Compound  Case  Theory  Remark  ΔE_ZPE (free gas + empty glass → pre-reactive complex) [eV]
Hf2Si2O5N2 glass  reaction Hf-O + NH3 → Hf-NH2 + H-O of one molecule with one Hf-O bond, at one representative 2.03 Å Hf–O bond, attacked Hf coordinated by 5 O and 1 N, leaving O by 1 Si and 2 Hf at 84° and 131° to that bond  r²SCAN+rVV10  a learned potential made the glass; other bonds change too  0.17